Simulation summary

SnO2 (P42/mnm), rutile-type structure, in shear on (001) along [010], other stresses relaxed / RPBE / Cauchy shear stress at 38.5% shear strain: 21.8 GPa